First-principles data

With HSE06, we obtain for wurtzite-type AlN with zinc substituted on 16.7% and titanium on 16.7% of the cation sites (fully relaxed, single Al₃₂Zn₈Ti₈N₄₈ SQS, single domain) (remark: not checked against measurements) an e33 of 1.57 C m⁻², an e31 of -0.52 C m⁻², an e15 of -0.22 C m⁻² and a piezoelectric stress constant e31,f of a clamped thin film of -1.16 C m⁻².
Calculations on wurtzite-type AlN with beryllium substituted on 16.7% and titanium on 16.7% of the cation sites (fully relaxed, single Al₃₂Be₈Ti₈N₄₈ SQS, single domain) with HSE06 (remark: not checked against measurements) yield an e33 of 2.33 C m⁻², an e31 of -0.43 C m⁻², an e15 of -0.08 C m⁻² and a piezoelectric stress constant e31,f of a clamped thin film of -1.53 C m⁻².
With r2SCAN, we obtain for HfO₂:(Nb,N) in the polar Pca2₁ phase, 12.5% cation-site Nb and 6.25% anion-site N (zero external stress, one Hf₂₈Nb₄O₆₀N₄ SQS supercell, one domain, index 1 for the long axis and 3 for the polar axis, pointing along P relative to fluorite) (remark: not checked against measurements) an e33 of -1.12 C m⁻², an e31 of -2.21 C m⁻², an e32 of -1.58 C m⁻², an e15 of -0.44 C m⁻² and an e24 of 0.68 C m⁻².
With PBEsol, we obtain for Mg-substituted wurtzite ZnO (25% of all cation sites) with substitution limited to every second c-plane cation layer (single-domain configuration, supercell of Zn₃₆Mg₁₂O₄₈, σ_ij = 0 for all components) (remark: not checked against measurements) an e33 of 1.34 C m⁻², an e31 of -0.62 C m⁻², an e15 of -0.48 C m⁻² and a piezoelectric stress constant e31,f of a clamped thin film of -1.33 C m⁻².
With r²SCAN+rVV10, we obtain for wurtzite-structure Al₀.₆₇Sc₀.₃₃N with 8.33% of its cation sites occupied by La ((0001) film, equibiaxial strain +1%, one SQS realization (Al₂₈Sc₁₆La₄N₄₈), single polarization domain) (remark: not checked against measurements) an e33 of 2.63 C m⁻², an e31 of -0.62 C m⁻², an e15 of -0.36 C m⁻² and a piezoelectric stress constant e31,f of a clamped thin film of -2.23 C m⁻².
Calculations on polar orthorhombic (Pca21) ZrO2 with Nb on 12.5% of the cation sites and compensating vacancies on 3.12% of the cation sites (stress-free, one quasi-random Zr27Nb4O64 cell, single domain, axis 1 the long one and 3 along the polarization as counted from fluorite) with PBEsol (remark: not checked against measurements) yield an e33 of -2.15 C m⁻², an e31 of -2.63 C m⁻², an e32 of -2.60 C m⁻², an e15 of -0.36 C m⁻² and an e24 of 0.47 C m⁻².
Calculations on AlN in the wurtzite structure (stress-free, single domain) with HSE06 yield an e33 of 1.53 C m⁻², an e31 of -0.61 C m⁻², an e15 of -0.32 C m⁻² and a piezoelectric stress constant e31,f of a clamped thin film of -1.04 C m⁻².
Calculations on wurtzite-structure ZnO with 8.33% of its cation sites occupied by Be (fully relaxed, single Zn₄₄Be₄O₄₈ SQS, single domain) with HSE06 (remark: not checked against measurements) yield an e33 of 1.12 C m⁻², an e31 of -0.55 C m⁻², an e15 of -0.42 C m⁻² and a piezoelectric stress constant e31,f of a clamped thin film of -1.07 C m⁻².
With PBEsol, we obtain for wurtzite-type AlN with calcium substituted on 16.7% and silicon on 16.7% of the cation sites ((0001) film, equibiaxial strain +2%, one SQS realization (Al₃₂Ca₈Si₈N₄₈), single polarization domain) (remark: not checked against measurements) an e33 of 1.62 C m⁻², an e31 of -0.45 C m⁻², an e15 of -0.23 C m⁻² and a piezoelectric stress constant e31,f of a clamped thin film of -1.10 C m⁻².
Calculations on wurtzite Al0.75Sc0.25N with Lu on 12.5% of the cation sites (stress-free, one quasi-random Al30Sc12Lu6N48 cell, single domain) with LDA (remark: not checked against measurements) yield an e33 of 2.96 C m⁻², an e31 of -0.85 C m⁻², an e15 of -0.25 C m⁻² and a piezoelectric stress constant e31,f of a clamped thin film of -3.10 C m⁻².
Calculations on Ge-doped wurtzite Zn₀.₆₇Mg₀.₃₃O with Ge on 2.08% of cation sites and charge-compensating vacancies on 2.08% of cation sites (fully relaxed, single Zn₃₀Mg₁₆GeO₄₈ SQS, single domain) with r²SCAN+rVV10 (remark: not checked against measurements) yield an e33 of 1.41 C m⁻², an e31 of -0.60 C m⁻², an e15 of -0.45 C m⁻² and a piezoelectric stress constant e31,f of a clamped thin film of -1.42 C m⁻².
With PBEsol, we obtain for polar o-HfO₂ with 6.25% of the cations replaced by Si ((001) film, +1% biaxial strain, Hf₃₀Si₂O₆₄ SQS cell, single domain, axis 1 = long axis, axis 3 ∥ P (fluorite reference)) (remark: not checked against measurements; the polar phase is strongly distorted) an e33 of -1.80 C m⁻², an e31 of -2.62 C m⁻², an e32 of -1.40 C m⁻², an e15 of -0.65 C m⁻² and an e24 of 0.68 C m⁻².